Computed values

V2Ti2O7 (P-1); DFT (r2SCAN); cell volume per atom 12.0 Å^3/atom
Hf2TaAg (Ama2); PET-OMAD-S (machine-learned potential); cell volume per atom 19.1 Å^3/atom
SrOsO3 (C2/m); r²SCAN+rVV10; cell volume per atom 15.1 Å^3/atom
ordered SrMg0.5Zn0.5 (P4/mmm); DFT (r2SCAN); cell volume per atom 32.9 Å^3/atom
NaLi3Ca4Tl4Sn4 (P-43m); DFT (PBEsol); cell volume per atom 25.1 Å^3/atom
ScInCrO6 (Fmm2); PET-MAD-S 1.6 (machine-learned potential); cell volume per atom 11.9 Å^3/atom
ordered IrI0.5Br2.5 (P1); rVV10; cell volume per atom 28.2 Å^3/atom
InSb2 (P6/mmm); DFT (r2SCAN); cell volume per atom 27.9 Å^3/atom
Ti4AuZn (P4/mmm); DFT (PBEsol); cell volume per atom 16.1 Å^3/atom
SrMg5S6 (C2/m); DFT (PBEsol); cell volume per atom 18.9 Å^3/atom
La6As2SbBiP2 (C2/m); DFT (r2SCAN); cell volume per atom 31.3 Å^3/atom
CdHg4S2Se3 (I-4m2); DFT (PBEsol); cell volume per atom 27.4 Å^3/atom
BaLaAs (Fmmm); DFT (r2SCAN); cell volume per atom 33.6 Å^3/atom
Ag2ClBr (Fmm2); PET-MAD-S 1.6 (machine-learned potential); cell volume per atom 31.6 Å^3/atom
ZrNbSi (Pnma); PET-OMAD-S (machine-learned potential); cell volume per atom 17.6 Å^3/atom
CuHg2AlTe3Se (Pc); DFT (PBEsol); cell volume per atom 29.0 Å^3/atom
Ti6V6CrCu2 (Fmmm); DFT (PBEsol); cell volume per atom 13.9 Å^3/atom
Zr4Ru (P-1); PET-OMAD-S (machine-learned potential); cell volume per atom 19.9 Å^3/atom
BaSrCa2Zr2Ti2O12 (R3m); rigid-ion Morse (force field); cell volume per atom 13.1 Å^3/atom
NbMoW12Al2 (C2/m); hybrid DFT (HSE06); cell volume per atom 15.7 Å^3/atom
ordered Sr1.5Ca0.5Zn (P4/mmm); DFT (PBEsol); cell volume per atom 33.7 Å^3/atom
Tl2MnCl6 (Fm-3m); DFT (LDA); cell volume per atom 22.3 Å^3/atom
Sr2Ga2TaNbO10 (P-1); hybrid DFT (HSE06); cell volume per atom 13.7 Å^3/atom
AtCl3 (Cmc21); HSE06+D3(BJ) (remark: doubtful: it relaxed to a cell whose proportions differ from the given one's by over 8%); cell volume per atom 31.1 Å^3/atom